{"compound": "a-InGaZnO4 at a low density of 5.24 g/cm³", "system": "O atom (bonded to 2 In, 1 Ga and 1 Zn at 1.90 to 2.12 Å), pristine structure from quench run 1", "method": "r2SCAN meta-GGA", "remark": "such values missed their lab check; a learned potential made the glass", "nuclear quadrupole coupling constant C_Q of ¹⁷O [MHz]": -2.89, "asymmetry parameter η of the electric field gradient tensor": 0.64}